Computed values

compound & symmetry & system & theory & remark & result \\
\hline
a-InGaZnO (In:Ga:Zn = 2:3:1) & - & O atom (neighbours Ga at 1.87 Å (which has 4 O), Ga at 1.93 Å (4 O), Ga at 1.94 Å (5 O); 2.69 Å from the defect) at an O vacancy (charge +2; the missing O was bonded to 1 In, 2 Ga and 1 Zn; nearest metals Zn at 2.2 Å, Ga at 2.3 Å, Ga at 2.3 Å, In at 2.5 Å and Ga at 3.3 Å), convolved with a 1 eV broadening function, energies calibrated on the observed peak of ZnO & LAK with a full core hole on r2SCAN geometries & such values missed their lab check; a learned potential made the glass; includes a lasting rearrangement of the glass & onset of the O K-edge absorption (where the cross-section reaches 0.25 Mb) 532.66 eV; centroid of the O K-edge absorption (over 528 to 548 eV) 538.85 eV; peak energy of the O K-edge absorption (1st of 3 peaks) 535.3 eV; peak energy of the O K-edge absorption (2nd of 3 peaks) 538.7 eV; peak energy of the O K-edge absorption (3rd of 3 peaks) 546.2 eV \\
amorphous In-Ga-O with In:Ga = 1:2 & - & Ga atom (bonded to 4 O; 3.64 Å from the defect) at an O vacancy holding two H (charge 0; as two H on metals; the missing O was bonded to 3 Ga; nearest metals Ga at 1.9 Å, Ga at 2.3 Å, Ga at 2.7 Å, Ga at 3.0 Å and Ga at 3.3 Å) & LAK on r2SCAN geometries & such values missed their lab check; a learned potential made the glass; includes a lasting rearrangement of the glass & quadrupole coupling C_Q of ⁷¹Ga -11.8 MHz \\
amorphous Ga-Zn-O with Ga:Zn = 5:1 & - & O atom (bonded to 3 Ga; 2.53 Å from the defect) at interstitial H (charge -1; as H on metal; nearest metals Ga at 1.6 Å, Ga at 1.6 Å, Ga at 2.9 Å, Ga at 3.0 Å and Ga at 3.3 Å) & DFT-r2SCAN & not checked against measurements; a learned potential made the glass; usually not the lowest form at this charge; without the cell's charged background, about 0.2 eV higher per unit of positive charge; with the core hole its sign may differ & initial-state O 1s binding-energy shift (relative to its element's mean in the defect-free film) -0.06 eV; initial-state O 1s binding-energy shift (relative to the same atom without the defect) 0.07 eV \\
interphase-boundary diffusion of Ag along coincidence-matched Cu(111)/Al-terminated α-Al$_2$O$_3$(0001) & - & commensurate 13:4 interface supercell, rotated 13.9°, Al$_2$O$_3$ strained -4.2%/-4.2% & RPBE & the same calculation in r2SCAN missed its lab check; an idealized interface; metastable, as the host can rebuild around the defect; the cell's two interfaces act on each other across the thin layer & segregation energy from its most stable site in bulk Cu (negative if bound) -0.56 eV \\
α-aluminum oxide & R$\bar{3}$c, No. 167 & point defect Rh$_\text{Al}$, charge +1, spin 1/2, about C1 symmetry, nucleus: Al with 6 O at 1.83 to 2.01 Å, 2.84 Å from the atom with the most spin & DFT-HSE06 & - & quadrupole coupling eQVzz/h of ²⁷Al -2.55 MHz; field-gradient asymmetry η 0.29; net spin on the atom (in its Voronoi cell) 0.001 electrons; net s spin on the atom (in its PAW sphere) 0.001 electrons \\
polar o-phase (Pca21) ZrO$_2$ (101) film with 6 layers of metal ions and vacuum on both sides & - & P ∥ c, 3 H$_2$O(ads) per face and 1 H⁺ transferred (+ face → − face) per 37 Å² cell & one-shot HSE06 on r2SCAN+rVV10 orbitals and geometries & not checked against measurements; sensitive to the arrangement of H; the k-mesh can miss a band edge & ionisation energy (polarization's positive face) 6.30 eV; electron affinity (polarization's positive face) 0.88 eV; electron affinity (polarization's negative face) 1.21 eV \\
amorphous In2O3 & - & In atom (bonded to 6 O; 2.94 Å from the defect) at interstitial H (charge -1; as H on metal; nearest metals In at 1.7 Å, In at 2.2 Å, In at 2.6 Å, In at 2.8 Å and In at 2.9 Å) & HSE06 on r2SCAN geometries & such values missed their lab check, which had only other elements; a learned potential made the glass; usually not the lowest form at this charge & quadrupole coupling C_Q of ¹¹⁵In -138 MHz \\
clean (111) surface of iridium & - & surface Ir atom (bonded to 9 Ir, and to Ti of the adsorbate; 0.1 Å above the adsorbate-free surface's top heavy atom; one of 2 alike) beside the adsorbed product of the step Ti(NMe2)3* → Ti(NMe2)2* + NMe2* (earlier: Ti(NMe2)4 dissociates at its bond to NMe2), at a coverage of 0.98/nm² & PBEsol ΔSCF on r2SCAN+rVV10 geometries & its lab check passed, but had no case like this; the product may have lower forms & core-level Ir 4f7/2 binding energy (from the Fermi level, calibrated to one measured line) 60.35 eV; core-level Ir 4f7/2 binding-energy shift (relative to the substrate's own line) -0.46 eV \\
abstraction reaction In(CH$_3$)$_3$ + NH$_2$ → In(CH$_2$)(CH$_3$)$_2$ + NH$_3$ in the gas phase & - & - & PW6B95-D3(BJ)//ωB97X-D3(BJ) & - & reaction enthalpy at 298 K -26.6 kJ/mol \\
a-InGaZnO (In:Ga:Zn = 3:1:1) & - & Zn atom (bonded to 4 O at 1.88 to 2.13 Å), no defects, quench #8 & HSE06 on r2SCAN geometries & such values missed their lab check; a learned potential made the glass; the sign means little, as η is near 1 & quadrupole coupling C_Q of ⁶⁷Zn 27.4 MHz \\
monoclinic hafnia & P2$_1$/c, No. 14 & (Ca$_\text{Hf}$–H$_\text{i}$) defect complex, charge 0, spin 1/2, about C1 symmetry, nucleus: O with 2 Hf at 2.07 to 2.12 Å, 1 O at 2.31 Å and 1 Ca at 2.48 Å, with the most spin & DFT-HSE06 & this charge is never the stable one & isotropic ¹⁷O hyperfine coupling a -54.8 MHz; axial ¹⁷O hyperfine coupling b (A∥ = a + 2b) -98.3 MHz; quadrupole coupling eQVzz/h of ¹⁷O -11.2 MHz; field-gradient asymmetry η 0.34; net spin on the atom (in its Voronoi cell) 0.636 electrons; net s spin on the atom (in its PAW sphere) 0.011 electrons \\
elementary step MoOCl$_4$(ads) + H(ads) → MoOCl$_3$(ads) + HCl(ads) on tetragonal MoSi$_2$(110) (Mo/Si termination) & - & - & rev-vdW-DF2 & this method puts whole depositions too far uphill & reaction energy (each species adsorbed separately) 0.42 eV \\
HCl-covered tetragonal SrTiO$_3$(001), SrO-terminated, at 2.5 HCl per nm², starting from the bare surface & - & reaction HCl(g) → HCl(surface, split or whole), 1.21 nm² supercell & rev-vdW-DF2//r2SCAN+rVV10 & not checked against measurements & mean reaction energy (from zero up to this coverage) -2.25 eV; mean reaction energy (from 0.8 per nm² up to this coverage) -2.14 eV \\
clean (010) face of orthorhombic NiSi (Pnma, shortest axis b) & - & Si atom (bonded to 4 O) of intact adsorbed Si(OEt)4, at a coverage of 0.44/nm² & r2SCAN+rVV10 & the thin slab distorts; the surface is metastable, as it has a lower form & shortest bond length Si-O 1.61 Å; longest bond length Si-O 1.68 Å; height above the adsorbate-free surface's top heavy atom 2.7 Å \\
single Nb adatom on clean GaN(10$\bar{1}$0) & - & - & HSE06+D3(BJ)//r2SCAN+rVV10 & the same calculation in r2SCAN+rVV10 missed its lab check on metal adatoms; the adatom is metastable, as it's lower once it enters or rearranges the surface & adsorption energy from the free atom (negative if bound) -4.667 eV \\
a Si vacancy with added 3 H near the interface of pseudomorphic Si0.75Ge0.25 on Si(001) & - & 3.4 Å into the Si0.75Ge0.25 from interface 1 & DFT-HSE06 & one site in one model; not checked against measurements & passivation reaction energy (negative if exothermic) exchanging atoms with H2 molecules (Fermi level at mid-gap of Si0.75Ge0.25) -1.84 eV \\
bulk crystalline NiCl$_2$ & R-3m & etch reaction NiCl2(s) + 2 NH3(g) → Ni(NH2)2(g) + 2 HCl(g) & RPBE//r2SCAN+rVV10 & only r2SCAN+rVV10 has a lab check's verdict; another spin state is close in energy; its electronic state is in doubt & overall reaction energy per atom removed 2.75 eV \\
amorphous Si$_{40}$O$_{70}$ cell representing SiOₓ at x = 1.75 & - & reaction Si-O + HBr → Si-Br + H-O of one molecule with one Si-O bond, for the bond with the lowest-lying transition state identified & r2SCAN+rVV10 & barely checked against measurements; the glass is a bond-switching model; probably about 0.2 eV too low, to judge by coupled cluster on molecules & activation barrier (from the molecule's lowest state beside the bond) 0.48 eV \\
Ta2Si & I4/mcm & free-standing 0.73 nm thick (110) film, 7 atomic layers, both faces Ta-terminated and cut 0.75 Å above the next Si layer & RPBE on rescaled r2SCAN geometries & not checked against measurements & excess energy over the bulk crystal (0 K, surplus atoms referred to diamond Si) 0.521 eV/atom; excess energy per nominal surface area (0 K, surplus atoms referred to diamond Si) 1.86 J/m² \\
an extra Br atom in amorphous Ta36Si14N50 & - & mean over cells, most stable site half filled in equilibrium with ideal Br2 gas & RPBE on rescaled r2SCAN geometries & not checked against measurements; a most stable site has a host atom moved to another place, and a lower one may have been missed; the glass itself settled at a site, which makes this unsure; a learned potential made the glass & log10 of the gas pressure in bar (25 °C) 29.6; log10 of the gas pressure in bar (100 °C) 25.6; log10 of the gas pressure in bar (400 °C) 18.3 \\
ScAl & Pm-3m & Cr on Sc's site, rich limits set by the pure elements or spontaneous vacancies, ignoring other compounds & DFT-r2SCAN & not checked against measurements & solution energy (Sc-rich, Cr from bulk Cr) 1.10 eV; solution energy (Al-rich, Cr from bulk Cr) 0.12 eV \\
initially bare Si(111), with adatoms and rest atoms (2×2), after adsorbing 2.6 I per nm² & - & reaction 1/2 I2(g) → I(surface), 1.53 nm² cell & rev-vdW-DF2//r2SCAN+rVV10 & r2SCAN+rVV10 missed its lab check on metals; a rebuilt layer, which a real surface needn't reach & mean reaction energy (from zero up to this coverage) -1.89 eV; mean reaction energy (from 1.3 per nm² up to this coverage) -1.85 eV \\
pristine hexagonal La$_2$O$_3$(0001) & - & O atom (bonded to C, and to La of the surface; accepting an H bond from O) of intact adsorbed acetylacetone (enol), at a coverage of 0.83/nm² & PBEsol ΔSCF on r2SCAN+rVV10 geometries & its lab check passed, but had no case like this; at best metastable, as a reacted form is lower; a little less sure, as it converged slowly & core-level O 1s binding energy (from the vacuum level of the adsorbate-free surface, calibrated to one measured line) 535.50 eV \\
elementary step Si$_3$H$_8$* → SiH$_3$SiH$_2$SiH$_2$* + H* on RuSi(110) (CsCl structure, Ru/Si termination) precovered with 12.3 O nm⁻² & - & supercell area of 0.97 nm² & harmonic transition-state theory on r2SCAN+rVV10//rev-vdW-DF2 & the same calculation in rev-vdW-DF2 missed its lab check on clean surfaces' barriers; the surface itself rearranges; the layer rearranges into a lower form than its reference; an adsorbed state may be short-lived; it may split as it lands; the layer has a lower arrangement that the search missed; counts from the reactant's rearranged layer; the search may have missed a lower arrangement of the layer; may include a further rebuilding of the surface & log10 of the forward rate constant in s⁻¹ (200 °C) 4.2; log10 of the forward rate constant in s⁻¹ (300 °C) 5.5; log10 of the forward rate constant in s⁻¹ (400 °C) 6.4 \\
α-cristobalite SiO2(101) with 4.9 single silanols per nm² & - & S atom (in FeHS; bonded to H and Fe; accepting an H bond from O) of the adsorbed product of the step O-Fe(C5H5)* + H2S → O-Fe(SH)* + CpH (earlier: FeCp2 binds at O-H and loses Cp as CpH), coverage 0.61 per nm² & r2SCAN on r2SCAN+rVV10 geometries & the product may have lower forms & Bader charge of S (ground state) -0.50 e \\
interphase-boundary diffusion of P along coincidence-matched Rh(111)/Al-terminated α-Al$_2$O$_3$(0001) & - & commensurate 3:1 interface supercell, rotated 30°, Al$_2$O$_3$ strained -2.2%/-2.2% & DFT-r2SCAN & this method missed its lab check; an idealized interface; the cell's two interfaces act on each other across the thin layer & activation energy including any defect formation (along [-101]) 1.47 eV; activation energy including any defect formation (along [1-21]) 1.47 eV; activation energy in the easiest direction minus the bulk's -0.60 eV; activation energy in the easiest direction minus the bulk's, plus the segregation energy -1.46 eV \\
AlClI* dissociation to AlI* + Cl* on the (110) face of Al-terminated D0₂₃ (ZrAl3-type) ZrAl$_3$ & - & - & rev-vdW-DF2 & this method missed its lab check & activation barrier from the adsorbed reactant 0.33 eV \\
tantalum hemicarbide & P$\bar{3}$m1, No. 164 & N diffusing interstitially, direction of maximum diffusivity, which lies in the (001) plane & r2SCAN + harmonic transition-state theory & not checked against measurements; one saddle of the network is mostly a move of host atoms, with an assumed prefactor & log10 of the diffusivity in m²/s (100 °C) -40.2; log10 of the diffusivity in m²/s (400 °C) -25.0; log10 of the diffusivity in m²/s (800 °C) -17.9; activation energy of diffusion (Arrhenius slope at 400 °C) 2.53 eV; log10 of the diffusion prefactor D0 in m²/s (400 °C) -6.1 \\
Pca2₁ Hf$_{0.5}$Zr$_{0.5}$O$_2$ with 3.12% Ba on cation sites, compensated by vacancies on 1.56% of O sites & - & ε = 0% (biaxial), (001) film, Zr$_{16}$Hf$_{15}$BaO$_{63}$ SQS supercell, uniform P reversal, spacer and polar layers trading places & r2SCAN+rVV10 & - & volume per cation site (at the transition state) 33.99 Å³; calculated band gap (at the transition state) 4.3 eV \\
attack of HF on SiF$_3$-OHf(OH)$_3$ (a cluster representing hafnium silicate) that breaks the Si–O bond in water & - & extra explicit waters: 3, etchant: 1 M, mechanism: associative & ωB97M-V/C-PCM//B3LYP-D4 & this method missed its lab check; the change with temperature is unreliable; the metal has fewer neighbors than in many solids, so may react far more easily than its film; the metal may hold too few waters; forms with a further bridge, which can be much lower, were left out & log10 of the Eyring rate per bond in s⁻¹ (80 °C, 1 mol/L of etchant) 7.2 \\
amorphous form of Ga$_2$O$_3$ & - & O atom (bonded to 3 Ga; to 2 Ga without the defect; 2.08 Å from the defect) at interstitial H (charge -1; as H on metal; nearest metals Ga at 1.5 Å, Ga at 2.5 Å, Ga at 2.8 Å, Ga at 3.2 Å and Ga at 3.4 Å) & LAK on r2SCAN geometries & such values missed their lab check; a learned potential made the glass; usually not the lowest form at this charge & quadrupole coupling C_Q of ¹⁷O 5.61 MHz \\
hydroxylated anatase TiO$_2$ (001) facet with 4.7 singly coordinated OH groups per nm² & - & surface O atom (bonded to Ti, and to Ti of the adsorbate; level with the adsorbate-free surface's top heavy atom) beside the adsorbed product of the step O-H* + TiF4 → O-TiF3* + HF, at a coverage of 0.78/nm² & HSE06 ΔSCF on r2SCAN+rVV10 geometries & its lab check passed, but had no case like this; the real surface's full reconstruction is left out; the product may have lower forms & core-level O 1s binding energy (from the vacuum level of the adsorbate-free surface, calibrated to one measured line) 535.82 eV; core-level O 1s binding-energy shift (relative to the substrate's own line) 0.06 eV \\